MACE-MPA-0 (machine-learned potential) predicts that the (110) surface of Ba5Sr4Mg (P4/mmm) (6.1 Å film) has a surface energy σ of 0.27 J m-2.